First-principles data

Q: What does PBE+D3 give for MgZnCd₃O₅ (Cm, #8) (remark: doubtful: the gap is so narrow that the bands may be inverted)?
A: The hole effective mass (harmonic mean over directions) is 0.226 m0.